Computed values

According to HSE06 on r2SCAN geometries, an O atom (bonded to 3 In at 2.08 to 2.14 Å) in amorphous InGaZnO4 (defect-free, quenched sample 4) (remark: such values missed their lab check; a learned potential made the glass) has a C_Q(¹⁷O) of 4.93 MHz.